DFT results

Within LDA, a (10-10) film of NbMo2 (about 12 Å thick ({211} on the underlying cubic axes), with W for the outermost Mo) is found to have a calculated band gap of 0.00 eV.
Within RPBE, neutral Ga on the As site in cubic GaAs (simulation box of 32 atoms) (remark: doubtful: the moment doesn't fit the electron count, so bands are partly filled on this k-mesh) is found to have a net spin moment of the cell of 0.888 μB and a largest spin moment on one atom of 0.127 μB.